Calculations on Ba on C's site in 4H-SiC (space group P63mc) (4H polytype, hexagonal (h) C site, charge +2, 2 unpaired electrons, no free-carrier scattering, averaged over directions) with PBEsol (partly with r2SCAN force constants) + T-matrix and Boltzmann transport (remark: the same calculation in r2SCAN missed its lab check on dopants that give free carriers; the defect's scattering is probably a little low; leaves out scattering by the defect's spin or reorientation; from a small supercell, whose images affect the defect strongly; sensitive to a small gap between the defect's levels) yield a threshold defect concentration (lowering the lattice thermal conductivity at 300 K by 10%) of 1.4e+18 cm⁻³ and a threshold defect concentration (lowering the lattice thermal conductivity at 300 K by 50%) of 2.7e+19 cm⁻³.